r2SCAN+rVV10 gives the originally bare (010) face of alpha-MoO3 with 3.1 oxygen atoms removed per square nanometer and 2 F put in place of each (1.29 nm² slab cell) (remark: a rebuilt layer, which a real surface needn't reach; from a provisional projection; the slab may be too thin) a mean F-Mo ICOHP (added F bonded to 1 Mo) of -5.99 eV and a mean F-Mo bond order ICOBI (added F bonded to 1 Mo) of 0.77.
r2SCAN+rVV10 gives the (2×1) O/Mo(110) surface (1/2 ML O in 3-fold hollows) with an additional 7.2 adsorbed F per nm² (1.12 nm² slab cell) (remark: a rebuilt layer, which a real surface needn't reach; from a provisional projection) a mean F-Mo ICOHP (added F bonded to 3 Mo) of -1.95 eV and a mean F-Mo bond order ICOBI (added F bonded to 3 Mo) of 0.21.